First-principles data

Crystal, Case, Theory, Remark, Result
otherwise H-covered Si(001)-2×1, "band of the rock of GeH3 bonded to Ge (2 modes per cell) at the reacting site after the step GeH4(g) → GeH3* + H* (at the two atoms of one dimer (bare Ge and bare Ge)), 2.4 nm² cell", DFT (PBEsol), "not checked against measurements; the product may have lower forms; rough, from few k-points", "infrared band strength per cell, summed over the two in-plane axes 5.4 km/mol"
α-cristobalite SiO2(101) with a single-silanol density of 4.9 nm⁻², "band of the wag of CH2 bonded to two C (one mode per cell) at the reacting site after the step O-H* + Si(nPr)Cl3 → O-Si(nPr)Cl2* + HCl, 1.6 nm² cell", DFT (PBEsol), "not checked against measurements; the product may have lower forms; rough, from few k-points", "infrared band strength per cell, summed over the two in-plane axes 4.4 km/mol"
β-Si3N4(0001) with 6.0 NH2 and 6.0 NH per nm², "band of the N-H stretch of hydrogen-bonded NH bonded to two Si (the higher in wavenumber of 2 such; one mode per cell) at the reacting site after the step N-H* + SiMe3Cl → N-SiMe2Cl* + CH4, 1.5 nm² cell", DFT (PBEsol), not checked against measurements; the product may have lower forms, per-cell infrared absorption intensity for light polarized normal to the surface 31 km/mol
hydroxylated (-111) face of monoclinic-phase HfO2 with singly coordinated OH at 2.3 nm⁻² and bridging OH at 2.3 nm⁻², "band of the bend of OH bonded to two Hf (mixed with the Hf-O stretch of OH bonded to two Hf; the 2nd highest in wavenumber of 3 such; one mode per cell) at the reacting site before the step O-HfCl3* + H2O → O-HfCl2(OH)* + HCl (earlier: HfCl4 binds at O-H and loses Cl as HCl), 1.3 nm² cell", DFT (PBEsol), "not checked against measurements; less sure, as it couples to atoms that were held", per-cell infrared absorption intensity for light polarized normal to the surface 0.4 km/mol